MACE-MPA-0+D3(BJ) (machine-learned potential) predicts that ZrGeSi4O12 in C222 (remark: doubtful: the cell and its end members may not have kept one structure) has a ΔH_mix relative to ZrSi2O6 (C222) and GeSi2O6 (C222) of 3.771 meV atom⁻¹.